Calculated properties

Q: What does PET-OMAD-S (machine-learned potential) give for SnGaCu (space group No. 216)?
A: The G_Hill is 15.45 GPa, the VRH-averaged elastic modulus E is 43.29 GPa, the elastic tensor component C11 is 103.4 GPa, the elastic tensor component C12 is 57.81 GPa, the elastic tensor component C44 is 11.86 GPa and the ν_VRH is 0.401.

Q: What does DFT-PBEsol give for ordered InP₀.₄As₀.₆ (space group No. 160)?
A: The G_Hill is 28.42 GPa, the VRH-averaged elastic modulus E is 73.55 GPa, the elastic tensor component C11 is 103.5 GPa, the elastic tensor component C12 is 40.88 GPa, the elastic tensor component C13 is 34.15 GPa and the elastic tensor component C33 is 110.8 GPa.

Q: What does PET-MAD-S 1.6 (machine-learned potential) give for AlGaCu (space group No. 129)?
A: The G_Hill is 52.14 GPa, the VRH-averaged elastic modulus E is 132.1 GPa, the elastic tensor component C11 is 172.1 GPa, the elastic tensor component C12 is 41.83 GPa, the elastic tensor component C13 is 69.31 GPa and the elastic tensor component C33 is 143.8 GPa.

Q: What does PET-OMAD-S (machine-learned potential) give for TlKSe₃ (space group No. 36)?
A: The G_Hill is 9.91 GPa, the VRH-averaged elastic modulus E is 25.73 GPa, the ν_VRH is 0.299, the polycrystalline longitudinal sound velocity is 2.461 km/s, the transverse elastic wave velocity in the polycrystal is 1.319 km/s and the Debye temperature Θ_D from the average sound velocity is 144.4 K.

Task: estimate the PET-OMat-S (machine-learned potential) result for GaPt₃Ba₂ (space group No. 25).
Answer: G_Hill 21.48 GPa, VRH-averaged elastic modulus E 57.49 GPa, ν_VRH 0.338, polycrystalline longitudinal sound velocity 3.033 km/s, transverse elastic wave velocity in the polycrystal 1.499 km/s and Debye temperature Θ_D from the average sound velocity 167.2 K

Task: estimate the DFT-HSE06 result for CuAuCa₂P₂ (space group No. 187).
Answer: G_Hill 44.77 GPa, VRH-averaged elastic modulus E 112.1 GPa, elastic tensor component C11 177.2 GPa, elastic tensor component C12 70.93 GPa, elastic tensor component C13 32.39 GPa and elastic tensor component C33 97.21 GPa

Q: What does PET-OMat-S (machine-learned potential) give for InCuAu₄ (space group No. 12)?
A: The G_Hill is 15.10 GPa, the VRH-averaged elastic modulus E is 43.43 GPa, the ν_VRH is 0.438, the polycrystalline longitudinal sound velocity is 3.013 km/s, the transverse elastic wave velocity in the polycrystal is 0.999 km/s and the Debye temperature Θ_D from the average sound velocity is 129.9 K.

Task: estimate the PET-OMat-S (machine-learned potential) result for InPd₅ (space group No. 65).
Answer: G_Hill 41.45 GPa, VRH-averaged elastic modulus E 113.7 GPa, ν_VRH 0.372, polycrystalline longitudinal sound velocity 4.263 km/s, transverse elastic wave velocity in the polycrystal 1.927 km/s and Debye temperature Θ_D from the average sound velocity 256.5 K

Task: estimate the SevenNet-0 (machine-learned potential) result for Mg₆Ca₃SrBa₂ (space group No. 12).
Answer: G_Hill 8.48 GPa, VRH-averaged elastic modulus E 22.16 GPa, highest Γ-point phonon frequency of the simulation cell 154.2 cm⁻¹, alloy formation enthalpy from the P4/mmm parent compounds BaCaMg₂ and SrCaMg₂ -0.484 meV per atom, ν_VRH 0.307 and polycrystalline longitudinal sound velocity 3.530 km/s

Task: estimate the PET-OMAD-S (machine-learned potential) result for ordered Sb₂S₂.₅Te₀.₅ (space group No. 12).
Answer: G_Hill 12.40 GPa, VRH-averaged elastic modulus E 31.25 GPa, ν_VRH 0.260, polycrystalline longitudinal sound velocity 3.132 km/s, transverse elastic wave velocity in the polycrystal 1.783 km/s and Debye temperature Θ_D from the average sound velocity 184.0 K

Task: estimate the SevenNet-l3i5 (machine-learned potential) result for Ba2Co3IrCu2 (space group Pm).
Answer: G_Hill 24.28 GPa, VRH-averaged elastic modulus E 65.65 GPa, highest Γ-point phonon frequency of the simulation cell 258.4 cm⁻¹, alloy formation enthalpy from the R3m parent compounds BaIr₂Cu and BaCo₂Cu 16.18 meV per atom, ν_VRH 0.352 and polycrystalline longitudinal sound velocity 3.694 km/s

Task: estimate the PET-OMat-S (machine-learned potential) result for ordered TaVW₀.₅Mo₀.₅ (space group No. 99).
Answer: G_Hill 42.09 GPa, VRH-averaged elastic modulus E 118.2 GPa, elastic tensor component C11 302.7 GPa, elastic tensor component C12 154.4 GPa, elastic tensor component C13 162.8 GPa and elastic tensor component C33 294.4 GPa